DFT results

* amorphous SiO2 with 4.1 OH/nm², band of the antisymmetric C-H stretch of CH3 bonded to O (2 modes per cell) at the reacting site after the step O-H* + SiMe3(OMe) → O-SiMe2(OMe)* + CH4, 1.5 nm² cell: r2SCAN+rVV10 (remark: not checked against measurements; one small patch, and a learned potential made the glass; the product may have lower forms) integrated IR absorption intensity per cell, polarised along the surface normal 8.1 km/mol